Calculations on the recoil ejection of H from the surface of initially bare Si(100), with buckled dimers (p(2×2)), then modified (added HBr: 0.8 per nm²) (kick along the outward normal to the H atom, which has 1 H-Si bond to the surface and lies 0.63 Å below the highest atom, 1.18 nm² cell at 0 K) with r²SCAN (remark: Bader's method divides the host's own bonds unreliably) yield a mean partial charge from Bader analysis on the silicon attached to it before momentum transfer of 0.76 e.